First-principles data

At the r²SCAN level, the copper tin arsenide Cu5SnAs in P4/mmm shows an interband contribution to ε_2 at 3 eV of 14 and an interband contribution to ε_2 at 5 eV of 7.3.